{"formula": "bare bixbyite In2O3(111)", "case": "Cl atom (in Cl3Zr; bonded to Zr, and to In of the surface; one of 2 alike) of reacted ZrCl4 (split into Cl3Zr (on In and O) and Cl (on In)), coverage 0.56 per nm²", "xc": "r²SCAN+rVV10", "remark": "other products may be lower", "Cl-Zr bond distance [angstrom]": 2.51, "Cl–In(surf) bond length [angstrom]": 2.75, "vertical distance above the highest heavy atom of the adsorbate-free surface [angstrom]": 1.9}